DFT results

Compound	Case	Method	Remark	Quadrupole coupling C_Q of ¹¹⁵In [MHz]	Field-gradient asymmetry η
amorphous InGaZnO4 (cooled at 3 K/ps)	In atom (bonded to 6 O at 2.11 to 2.43 Å), defect-free, quenched sample 4	r²SCAN	such values missed their lab check, which had only other elements; a learned potential made the glass	95	0.30